| compound | system | theory | remark | I<sub>IR</sub> per cell (in-plane, x + y) [km/mol] |
|---|---|---|---|---|
| hydroxylated (101) face of α-cristobalite SiO<sub>2</sub> with 4.9 OH nm⁻² present as single silanols | band of the O-H stretch of weakly hydrogen-bonded OH bonded to Si (the higher in wavenumber of 2 such; one mode per cell) at the reacting site before the step O-HfI3* + NH3 → O-HfI2(NH2)* + HI (earlier: HfI4 binds at O-H and loses I as HI), supercell cross-section 1.6 nm² | PBEsol | not checked against measurements; rough, from few k-points | 450 |